DFT results

| crystal | symmetry | functional | net moment [μB/atom] |
|---|---|---|---|
| ordered WGe$_{0.25}$Si$_{1.75}$ | P4mm, No. 99 | r²SCAN | 0.0 |
| Ba3Ti2O7 | I4/mmm | r²SCAN+U+rVV10 | 0.0 |